crystal, method, dissociation enthalpy ΔH at 298 K [kJ mol⁻¹], ΔS_rxn at 298 K and 1 bar [J/(mol K)]
gas-phase reaction [InI3]2 → 2 InI3, PBE0-D3(BJ), 101.6, 176